First-principles data

When a (100) slab of HfTiO4 (approximately 8 Å thick, with Se on the outermost O sites) is calculated with DFT (r2SCAN), the EA is 4.35 eV.
When a (100) film of RhGe (about 9 Å thick, with Sb for the outermost Ge) is calculated with WC, the N(E) within ~0.2 eV of E_F is 0.749 states/eV per atom.
We ran r2SCAN+rVV10 on β-ZrI2 and found that its computed band gap is 0.31 eV. When it is measured, the band gap is 0.1 eV (β (WTe2 type), approximate, electrical).
We ran DFT (r2SCAN) on the zinc-blende CdS (1 1 0) surface (12.4 Å thick) and found that its EA is 4.34 eV. Experimentally, CdS (P63mc) has an electron affinity of 4.5 eV.
When YNbB4 (Pmmm) is calculated with DFT (LDA), the N(E) within ~0.4 eV of E_F is 0.146 states/eV per atom.
When the TiSiN2O (0 1 0) surface (Cc) (5.8 Å thick) is calculated with SevenNet-l3i5 (machine-learned potential), the surface formation energy is 1.45 J m-2.
We ran DFT-PBEsol on the fcc Li (1 1 0) surface (9.2 Å thick) and found that its surface formation energy is 0.56 J m-2.
When a neutral Pd vacancy in PdTe2 (Pa-3) (24-atom cell, Te-rich) is calculated with PET-OMat-S (machine-learned potential), the formation energy is 0.10 eV.
We ran TPSS on potassium-site strontium in K2CaC2O6 (R-3m) (sublattice concentration 1/8) and found that its computed maximum bandgap in the neighbourhood of the Fermi energy is 4.467 eV and its computed highest occupied to lowest unoccupied eigenvalue gap is 0.000 eV.
When GeSi5 (P3m1) is calculated with hybrid DFT (HSE06), the computed maximum bandgap in the neighbourhood of the Fermi energy is 1.240 eV and the computed highest occupied to lowest unoccupied eigenvalue gap is 1.240 eV.
We ran DFT (r2SCAN) on gallium-site zinc (site 2 of 4) in Ga4N3P (P3m1) (sublattice concentration 1/16) and found that its substitutional energy is 0.04 eV.
We ran MACE-MPA-0 (machine-learned potential) on the CoFe (0 0 1) surface (Imma) (12.1 Å thick) and found that its surface formation energy is 2.29 J m-2.